First-principles data

1. gaseous ScCl2(OMe), name: dichloro(methoxo)scandium: ωB97X-D3(BJ) zero-point energy 1.205 eV, min. harmonic vib. freq. 54 cm^-1, highest ν_harm 3120 cm^-1
2. low-density amorphous InGaZnO4 (5.24 g/cm³), Zn atom (bonded to 4 O; 3.27 Å from the defect) at interstitial H (charge -1; as H on metal; nearest metals Zn at 1.6 Å, Zn at 1.8 Å, Zn at 3.3 Å, Ga at 3.4 Å and Ga at 3.7 Å): LAK on r2SCAN geometries (remark: such values missed their lab check; a learned potential made the glass; usually not the lowest form at this charge) ⁶⁷Zn NMR quadrupolar coupling parameter C_Q 32.4 MHz
3. the gas-phase dissociation AsHMe2 → AsHMe + CH3: PBE0-D3(BJ)//ωB97X-D3(BJ) (remark: not checked against measurements) BDE at 0 K 2.66 eV
4. rutile-type TiO2, (111) film clamped to the lattice of MoO2, space group C2/c, the ideal rutile cell's axes a ≤ b, single domain at 0 K and fixed strain: r2SCAN+rVV10 with PBEsol's Born charges and ε∞ (remark: this method missed its lab check; undoped rutile TiO2 comes out much too soft) ΔD/(ε0 ΔE) normal to the film between E = ±1 MV/cm 106, induced out-of-plane polarisation at a field of 1 MV/cm 9.27 μC cm⁻², ESD (1 MV/cm, field normal to film) 4.57 J/cm³